At the HSE06 hybrid DFT level, substitutional P on the Si site at the NiSi(100)/Si(111) interface (sheet concentration of 1.3×10¹⁴ atoms/cm²) (remark: the contact is strongly strained; an idealized interface; the same calculation in r2SCAN failed its lab check) shows an energy of the substitutional solute deep inside the Si region, relative to the primary interface site of 0.81 eV, an energy change on moving the impurity from the main interface site to a substitutional site in the third atomic layer of Si of 0.29 eV, an energy difference ΔE for Si-site substitution in the first Si atomic layer, measured from the main interface site of 0.00 eV and an energy change on moving the impurity from the main interface site to the Si site in the bulk of NiSi of 0.56 eV. According to r2SCAN meta-GGA, Mg in place of Ga at the interface of HfN(111) on GaN(0001) (2.85×10¹⁴ per cm²) (remark: another sort of site lies lower; a lone dopant may differ; an idealized interface; this method failed its lab check on Si and Ge) has an energy change on moving the impurity from the main interface site to the Ga site in the bulk of GaN of 1.29 eV, an energy to move the impurity from the main interface site to the Ga site in the fifth GaN atomic layer of 0.91 eV, a relative energy ΔE at the substitutional Ga site in the third atomic layer of GaN (main interface site taken as zero) of 0.59 eV, a relative energy when substituting for Ga in the first GaN atomic layer (main interface site = 0) of 0.00 eV and an energy for Hf-site substitution in the second HfN atomic layer with respect to the main interfacial site of -0.89 eV. According to r2SCAN meta-GGA, O_i at the GaP/Si(001) heterointerface (sheet concentration of 1.69×10¹⁴ atoms/cm²) has an E(interstitial in Si interior) − E(main interface site) of 0.20 eV, an energy of an interstitial at the interface relative to the main interface site of 0.00 eV and a ΔE (interstitial in GaP interior minus main interface site) of 1.60 eV. According to r2SCAN meta-GGA, interstitial H at the NiGe(010)/Ge(001) interface (sheet concentration of 1.55×10¹⁴ atoms/cm²) (remark: another sort of site lies lower; an idealized interface; this method failed its lab check) has an E(interstitial in Ge interior) − E(main interface site) of 1.34 eV, a relative energy when substituting for Ge in the first NiGe atomic layer (main interface site = 0) of -0.34 eV, an energy of an interstitial at the interface relative to the main interface site of 0.00 eV and a ΔE (interstitial in NiGe interior minus main interface site) of 0.48 eV. At the r2SCAN meta-GGA level, Ge on (001) Si with Sn substitution for either Ge or Si at the interface (sheet concentration of 1.69×10¹⁴ atoms/cm²) shows an energy of the substitutional solute deep inside the Si region, relative to the primary interface site of 0.06 eV, an energy at the substitutional site in the sixth Si atomic layer relative to the main interface site of 0.06 eV, an energy change on moving the impurity from the main interface site to a substitutional site in the third atomic layer of Si of 0.06 eV, an energy difference ΔE for Si-site substitution in the first Si atomic layer, measured from the main interface site of 0.02 eV, an energy difference ΔE for Ge-site substitution in the first Ge atomic layer, measured from the main interface site of 0.06 eV and an energy at the substitutional site in the second Ge atomic layer relative to the main interface site of 0.00 eV. According to r2SCAN meta-GGA, Ge on (001) Si with C substitution for either Ge or Si at the interface (sheet concentration of 1.69×10¹⁴ atoms/cm²) has an energy of the substitutional solute deep inside the Ge region, relative to the primary interface site of 0.41 eV. According to HSE06 hybrid DFT, the B-on-Al or B-on-Ga substitutional defect at the interface of AlN on (0001) GaN (sheet concentration of 2.85×10¹⁴ atoms/cm²) has an energy change on moving the impurity from the main interface site to the Ga site in the bulk of GaN of 0.00 eV, a relative energy ΔE at the substitutional Ga site in the third atomic layer of GaN (main interface site taken as zero) of 0.00 eV, a relative energy when substituting for Ga in the first GaN atomic layer (main interface site = 0) of 0.00 eV and an energy change on moving the impurity from the main interface site to the Al site in the bulk of AlN of 0.12 eV. At the r2SCAN meta-GGA level, a substitutional Tl impurity (Ge or Si site) at the Si₀.₇₅Ge₀.₂₅-on-Si(001) interface (sheet concentration of 1.69×10¹⁴ atoms/cm²) (remark: the alloy is an ordered stand-in) shows an energy of the substitutional solute deep inside the Si region, relative to the primary interface site of 0.12 eV, an energy at the substitutional site in the sixth Si atomic layer relative to the main interface site of 0.12 eV, an energy change on moving the impurity from the main interface site to a substitutional site in the third atomic layer of Si of 0.08 eV, an energy at the substitutional site in the second Si atomic layer relative to the main interface site of 0.07 eV, an energy difference ΔE for Si-site substitution in the first Si atomic layer, measured from the main interface site of 0.10 eV and a relative energy when substituting for Si in the first Si₀.₇₅Ge₀.₂₅ atomic layer (main interface site = 0) of 0.04 eV. According to HSE06 hybrid DFT, Na_i at the GaAs/Ge(001) heterointerface (sheet concentration of 1.55×10¹⁴ atoms/cm²) has an E(interstitial in Ge interior) − E(main interface site) of 0.06 eV, an energy of an interstitial at the interface relative to the main interface site of -0.03 eV and a ΔE (interstitial in GaAs interior minus main interface site) of 0.18 eV. At the r2SCAN meta-GGA level, substitutional Al on the Si site at the NiSi(010)/Si(001) interface (sheet concentration of 1.69×10¹⁴ atoms/cm²) (remark: an idealized interface; this method failed its lab check) shows an energy of the substitutional solute deep inside the Si region, relative to the primary interface site of 1.54 eV, an energy at the substitutional site in the seventh Si atomic layer relative to the main interface site of 1.50 eV, an energy change on moving the impurity from the main interface site to a substitutional site in the third atomic layer of Si of 1.17 eV, an energy difference ΔE for Si-site substitution in the first Si atomic layer, measured from the main interface site of 0.40 eV, an energy for Si-site substitution in the second NiSi atomic layer with respect to the main interfacial site of 0.05 eV and a relative energy ΔE at the substitutional Si site in the third atomic layer of NiSi (main interface site taken as zero) of 0.00 eV. According to r2SCAN meta-GGA, the O-on-As substitutional defect at the interface of Al₀.₅Ga₀.₅As on (001)-oriented GaAs (sheet concentration of 1.56×10¹⁴ atoms/cm²) has an energy change on moving the impurity from the main interface site to the As site in the bulk of GaAs of 1.10 eV, an E(As site, 7th GaAs atomic layer) − E(main interface site) of 1.10 eV, a relative energy ΔE at the substitutional As site in the third atomic layer of GaAs (main interface site taken as zero) of 1.12 eV, a relative energy when substituting for As in the first GaAs atomic layer (main interface site = 0) of 0.58 eV, an energy for As-site substitution in the second Al₀.₅Ga₀.₅As atomic layer with respect to the main interfacial site of 0.00 eV and an energy change on moving the impurity from the main interface site to the As site in the bulk of Al₀.₅Ga₀.₅As of 0.01 eV. According to HSE06 hybrid DFT, substitutional Al on the Si site at the MoSi₂(110)/Si(111) interface (sheet concentration of 1.95×10¹⁴ atoms/cm²) (remark: the contact is strongly strained; an idealized interface; the same calculation in r2SCAN failed its lab check) has an energy of the substitutional solute deep inside the Si region, relative to the primary interface site of 1.29 eV, an energy change on moving the impurity from the main interface site to a substitutional site in the third atomic layer of Si of 0.99 eV, a relative energy when substituting for Si in the first MoSi₂ atomic layer (main interface site = 0) of 0.00 eV and an energy change on moving the impurity from the main interface site to the Si site in the bulk of MoSi₂ of 0.25 eV. According to r2SCAN meta-GGA, carbon replacing silicon at the interface of C54 TiSi₂(010) on Si(001) (sheet concentration of 1.35×10¹⁴ atoms/cm²) (remark: another sort of site lies lower; the contact is strongly strained; an idealized interface; this method failed its lab check) has an energy of the substitutional solute deep inside the Si region, relative to the primary interface site of 1.01 eV, an energy at the substitutional site in the seventh Si atomic layer relative to the main interface site of 0.97 eV, an energy change on moving the impurity from the main interface site to a substitutional site in the third atomic layer of Si of 0.57 eV, an energy at the substitutional site in the second Si atomic layer relative to the main interface site of 0.00 eV, an energy difference ΔE for Si-site substitution in the first Si atomic layer, measured from the main interface site of 0.70 eV and an energy of an interstitial at the interface relative to the main interface site of -0.33 eV. At the HSE06 hybrid DFT level, substitutional C on the Ge site at the NiGe(212)/Ge(001) interface (sheet concentration of 1.55×10¹⁴ atoms/cm²) (remark: another sort of site lies lower; the contact is strongly strained; this method puts another site lower; a lone dopant may differ; an idealized interface; the same calculation in r2SCAN failed its lab check) shows an energy of the substitutional solute deep inside the Ge region, relative to the primary interface site of 0.12 eV, an energy change on moving the impurity from the main interface site to a substitutional site in the third atomic layer of Ge of -0.18 eV, an energy for Ge-site substitution in the second NiGe atomic layer with respect to the main interfacial site of 0.00 eV and an energy change on moving the impurity from the main interface site to the Ge site in the bulk of NiGe of 0.94 eV. According to r2SCAN meta-GGA, Sn in place of Si at the interface of PtSi(001) on Si(001) (0.84×10¹⁴ per cm²) (remark: an idealized interface; this method failed its lab check) has an energy change on moving the impurity from the main interface site to the Si site in the bulk of PtSi of 1.04 eV. According to HSE06 hybrid DFT, interstitial O at the TiSi(111)/Si(001) interface (sheet concentration of 1.12×10¹⁴ atoms/cm²) (remark: another sort of site lies lower; this method puts another site lower; an idealized interface; the same calculation in r2SCAN failed its lab check) has an E(interstitial in Si interior) − E(main interface site) of 0.55 eV, a relative defect energy of X_Si in the interface, referred to the main interface site of -0.36 eV, an energy of an interstitial at the interface relative to the main interface site of -0.09 eV and a ΔE (interstitial in TiSi interior minus main interface site) of 1.92 eV.